Simulation summary

When an O atom (of a hydroxyl; neighbours Ga at 1.81 Å (which has 4 O), Zn at 1.96 Å (4 O); H at 1.034 Å; 1.03 Å from the defect) at interstitial H (charge +1; as a hydroxyl; nearest metals Ga at 2.2 Å, Zn at 2.3 Å, Zn at 2.4 Å, In at 3.1 Å and Ga at 3.1 Å) in a-InGaZnO4 at a low density of 4.75 g/cm³ is calculated with LAK with a full core hole on r²SCAN geometries (remark: such values missed their lab check; a learned potential made the glass; includes a lasting rearrangement of the glass), the shift of the onset of the O K-edge absorption (relative to the same atom without the defect) is 1.27 eV and the shift of the centroid of the O K-edge absorption (relative to the same atom without the defect) is 0.93 eV. We ran r²SCAN with half a core hole on an O atom (of a hydroxyl; neighbours In at 2.11 Å (which has 5 O), In at 2.15 Å (5 O); H at 0.990 Å; 0.99 Å from the defect) at interstitial H (charge +1; as a hydroxyl; nearest metals In at 2.6 Å, In at 2.6 Å, In at 2.7 Å, In at 3.2 Å and In at 3.5 Å) in non-crystalline In–Ga–Zn oxide with [In]:[Ga]:[Zn] = 4:1:1 (remark: such values missed their lab check; a learned potential made the glass; the structure isn't a minimum in HSE06) and found that its shift of the onset of the O K-edge absorption (relative to the same atom without the defect) is 1.76 eV and its shift of the centroid of the O K-edge absorption (relative to the same atom without the defect) is 1.58 eV. We ran r²SCAN with half a core hole on an O atom (neighbours Zn at 1.90 Å (which has 4 O), Zn at 2.05 Å (4 O), In at 2.14 Å (6 O); 2.98 Å from the defect) at an O vacancy (charge +2; the missing O was bonded to 1 In, 1 Ga and 1 Zn; nearest metals Zn at 2.3 Å, Ga at 2.7 Å, In at 3.0 Å, In at 3.1 Å and Ga at 3.4 Å) in amorphous In-Ga-Zn oxide (In:Ga:Zn = 2:1:2) (remark: such values missed their lab check; a learned potential made the glass) and found that its shift of the onset of the O K-edge absorption (relative to the same atom without the defect) is -0.03 eV and its shift of the centroid of the O K-edge absorption (relative to the same atom without the defect) is 0.06 eV. When an O atom (neighbours Ga at 1.77 Å (which has 4 O), Ga at 1.94 Å (3 O), Ga at 1.95 Å (6 O); 3.23 Å from the defect) at an O vacancy (charge 0; the missing O was bonded to 3 Ga; nearest metals Ga at 1.7 Å, Ga at 1.9 Å, Ga at 3.1 Å, Ga at 3.2 Å and Ga at 3.7 Å) in non-crystalline Ga2O3 is calculated with r²SCAN with half a core hole (remark: such values missed their lab check; a learned potential made the glass; includes a lasting rearrangement of the glass), the shift of the onset of the O K-edge absorption (relative to the same atom without the defect) is -0.49 eV and the shift of the centroid of the O K-edge absorption (relative to the same atom without the defect) is 0.00 eV. We ran r²SCAN with a full core hole on an O atom (neighbours Ga at 2.02 Å (which has 5 O), In at 2.17 Å (5 O), In at 2.19 Å (6 O), Ga at 2.27 Å (4 O); 2.37 Å from the defect) at an O vacancy (charge 0; the missing O was bonded to 3 In and 1 Ga; nearest metals Ga at 1.8 Å, In at 1.8 Å, In at 2.2 Å, In at 2.5 Å and Ga at 3.3 Å) in amorphous In-Ga mixed oxide with a molar In-to-Ga ratio of 1:1 (remark: such values missed their lab check; a learned potential made the glass) and found that its shift of the onset of the O K-edge absorption (relative to the same atom without the defect) is -0.52 eV and its shift of the centroid of the O K-edge absorption (relative to the same atom without the defect) is -0.15 eV. When an O atom (of a hydroxyl; neighbours Ga at 1.88 Å (which has 4 O), Zn at 2.05 Å (5 O), Zn at 2.24 Å (5 O); H at 1.010 Å; 1.01 Å from the defect) at interstitial H (charge +1; as a hydroxyl; nearest metals Zn at 2.3 Å, Ga at 2.4 Å, Ga at 2.7 Å, Zn at 2.8 Å and Zn at 3.2 Å) in amorphous In-Ga-Zn oxide (In:Ga:Zn = 1:1:4) is calculated with LAK with a full core hole on r²SCAN geometries (remark: such values missed their lab check; a learned potential made the glass; includes a lasting rearrangement of the glass), the shift of the onset of the O K-edge absorption (relative to the same atom without the defect) is 1.90 eV and the shift of the centroid of the O K-edge absorption (relative to the same atom without the defect) is 1.13 eV. We ran LAK with a full core hole on r²SCAN geometries on an O atom (neighbours In at 2.01 Å (which has 5 O), In at 2.08 Å (6 O), In at 2.16 Å (5 O); 2.69 Å from the defect) at an O vacancy (charge +2; the missing O was bonded to 2 In and 2 Zn; nearest metals Zn at 2.2 Å, In at 2.4 Å, In at 2.5 Å, Zn at 2.7 Å and Ga at 3.4 Å) in non-crystalline In–Ga–Zn oxide with [In]:[Ga]:[Zn] = 3:1:1 (remark: such values missed their lab check; a learned potential made the glass) and found that its shift of the onset of the O K-edge absorption (relative to the same atom without the defect) is -0.43 eV and its shift of the centroid of the O K-edge absorption (relative to the same atom without the defect) is 0.00 eV. We ran r²SCAN with a full core hole on an O atom (neighbours In at 2.05 Å (which has 5 O), In at 2.08 Å (5 O), In at 2.20 Å (6 O); 2.98 Å from the defect) at an O vacancy (charge +2; the missing O was bonded to 1 In, 1 Ga and 2 Zn; nearest metals Zn at 2.0 Å, Zn at 2.3 Å, In at 2.6 Å, Ga at 2.6 Å and In at 3.3 Å) in non-crystalline In–Ga–Zn oxide with [In]:[Ga]:[Zn] = 3:1:2 (remark: such values missed their lab check; a learned potential made the glass) and found that its shift of the onset of the O K-edge absorption (relative to the same atom without the defect) is -0.40 eV and its shift of the centroid of the O K-edge absorption (relative to the same atom without the defect) is 0.05 eV. We ran LAK with a full core hole on r²SCAN geometries on an O atom (of a hydroxyl; neighbours In at 2.12 Å (which has 6 O), In at 2.27 Å (5 O), In at 2.31 Å (6 O); H at 1.002 Å; 1.0 Å from the defect) at interstitial H (charge +1; as a hydroxyl; nearest metals In at 2.7 Å, In at 2.7 Å, In at 2.8 Å, In at 2.8 Å and In at 2.9 Å) in non-crystalline In–Ga–Zn oxide with [In]:[Ga]:[Zn] = 10:1:1 (remark: such values missed their lab check; a learned potential made the glass) and found that its shift of the onset of the O K-edge absorption (relative to the same atom without the defect) is 2.23 eV and its shift of the centroid of the O K-edge absorption (relative to the same atom without the defect) is 1.26 eV. When an O atom (neighbours Ga at 1.80 Å (which has 4 O), In at 2.16 Å (6 O), In at 2.18 Å (5 O); 2.98 Å from the defect) at an O vacancy (charge +2; the missing O was bonded to 2 In and 1 Ga; nearest metals In at 2.5 Å, In at 2.6 Å, Ga at 2.9 Å, Ga at 3.1 Å and In at 3.5 Å) in amorphous In-Ga oxide (In:Ga = 3:1) is calculated with r²SCAN with half a core hole (remark: such values missed their lab check; a learned potential made the glass), the shift of the onset of the O K-edge absorption (relative to the same atom without the defect) is -0.19 eV and the shift of the centroid of the O K-edge absorption (relative to the same atom without the defect) is 0.15 eV. We ran r²SCAN with a full core hole on an O atom (of a hydroxyl; neighbours Ga at 2.07 Å (which has 5 O), In at 2.23 Å (6 O), In at 2.25 Å (5 O); H at 0.978 Å; 0.98 Å from the defect) at interstitial H (charge +1; as a hydroxyl; nearest metals Ga at 2.5 Å, In at 2.7 Å, Zn at 2.7 Å, In at 2.9 Å and Ga at 2.9 Å) in amorphous In-Ga-Zn oxide (In:Ga:Zn = 1:2:1) (remark: such values missed their lab check; a learned potential made the glass) and found that its shift of the onset of the O K-edge absorption (relative to the same atom without the defect) is 2.01 eV and its shift of the centroid of the O K-edge absorption (relative to the same atom without the defect) is 0.87 eV. When an O atom (neighbours In at 2.11 Å (which has 5 O), In at 2.14 Å (6 O), In at 2.18 Å (5 O); 2.56 Å from the defect) at an O vacancy (charge +2; the missing O was bonded to 1 In, 2 Ga and 1 Zn; nearest metals In at 2.2 Å, Ga at 2.2 Å, Ga at 2.4 Å, Zn at 3.1 Å and Ga at 3.2 Å) in non-crystalline In–Ga–Zn oxide with [In]:[Ga]:[Zn] = 4:2:3 is calculated with LAK with a full core hole on r²SCAN geometries (remark: such values missed their lab check; a learned potential made the glass; the structure isn't a minimum in HSE06), the shift of the onset of the O K-edge absorption (relative to the same atom without the defect) is -0.22 eV and the shift of the centroid of the O K-edge absorption (relative to the same atom without the defect) is -0.12 eV. When an O atom (neighbours Ga at 1.94 Å (which has 4 O), Ga at 1.94 Å (4 O), Zn at 2.11 Å (4 O), In at 2.24 Å (5 O); 3.72 Å from the defect) at an O vacancy (charge +2; the missing O was bonded to 2 In, 1 Ga and 1 Zn; nearest metals Ga at 2.1 Å, In at 2.3 Å, Zn at 2.5 Å, In at 2.7 Å and Ga at 3.6 Å) in amorphous In-Ga-Zn oxide (In:Ga:Zn = 1:3:2) is calculated with LAK with a full core hole on r²SCAN geometries (remark: such values missed their lab check; a learned potential made the glass; includes a lasting rearrangement of the glass), the shift of the onset of the O K-edge absorption (relative to the same atom without the defect) is 0.72 eV and the shift of the centroid of the O K-edge absorption (relative to the same atom without the defect) is -0.07 eV.